DFT results

According to r²SCAN+rVV10, a wurtzite Al₀.₇₅Sc₀.₂₅N(0001) film sandwiched between Zr-terminated ZrN(111) electrodes under short-circuit conditions (8 cation planes thick, ordered alloy with zigzag chains of the rarer cation, rock-salt ZrN strained to fit the film, abrupt single-domain model, at the interface that the polarization points toward) (remark: not checked against measurements) has a N_contacts/A for Sc(film)–Zr(electrode) of 8.4 per nm², a shortest contact distance between film Sc and electrode Zr atoms of 3.21 Å and an average length of interfacial contacts between Sc atoms of the film and Zr atoms of the electrode of 3.23 Å.
According to r²SCAN+rVV10, a capacitor stack at 0 V (film: wurtzite Al₀.₆₇Sc₀.₃₃N (0001), both electrodes: Zr-terminated ZrB₂ (0001)) (8 cation planes thick, ordered alloy with zigzag chains of the rarer cation, AlB2-type ZrB2 strained to fit the film, abrupt single-domain model, at the interface that the polarization points toward) (remark: not checked against measurements) has a N_contacts/A for Sc(film)–Zr(electrode) of 10.9 per nm², a shortest contact distance between film Sc and electrode Zr atoms of 3.26 Å and an average length of interfacial contacts between Sc atoms of the film and Zr atoms of the electrode of 3.26 Å.
At the r²SCAN+rVV10 level, a shorted metal/Al₀.₇₅Sc₀.₂₅N/metal structure ((0001)-oriented wurtzite film, Zr(0001) electrodes) (8 cation planes thick, ordered alloy with zigzag chains of the rarer cation, hcp Zr strained to fit the film, single domain, at the interface that the polarization points away from) (remark: not checked against measurements; an interface reacted) shows a N_contacts/A for Sc(film)–Zr(electrode) of 8.4 per nm², a shortest contact distance between film Sc and electrode Zr atoms of 2.97 Å and an average length of interfacial contacts between Sc atoms of the film and Zr atoms of the electrode of 3.01 Å.